DFT results

Ge(SiH3)2(OH)-GeH3 as a SiGe cluster model, Ge-Ge bond oxidized by CH3CO3H(aq) (single-step oxidation in 1 M etchant, 3 extra water molecules treated explicitly) was studied in ωB97M-V/SMD//B3LYP-D4 (remark: this method missed its lab check), where its electronic energy of the transition state relative to the separated reactants (2 Ge-O bonds form, Ge-Ge breaks, O-O breaks and H transfer) equals 63.6 kJ/mol.
Within ωB97M-V/SMD//B3LYP-D4, the Sn-O hydrolysis step in acidic wet etching of SnO2 (modeled by the Sn(OH)3-OSn(OH)3 cluster) with aqueous H3O⁺ (extra explicit H2O: 2, etchant: 1 mol/L, reaction type: hydrolysis) (remark: this method missed its lab check; includes the metal's uptake of water; the metal may hold too few waters; forms with a further bridge, which can be much lower, were left out) is found to have an electronic activation energy ΔE‡ for breaking the Sn–O bond, referenced to infinitely separated reactants of -110.8 kJ/mol.
Within ωB97M-V/SMD//B3LYP-D4, the aqueous oxidation of the Ge-Ge bond of GeH2(GeH3)-GeH3 (a cluster model of germanium) by H2O2 with F⁻ (3 further explicit waters, etchant at 1 mol/L, its parts already together, one-step oxidation) (remark: this method missed its lab check) is found to have an electronic energy of the transition state relative to the separated reactants (2 Ge-O bonds form, Ge-Ge breaks, O-O breaks and H transfer) of 121.5 kJ/mol.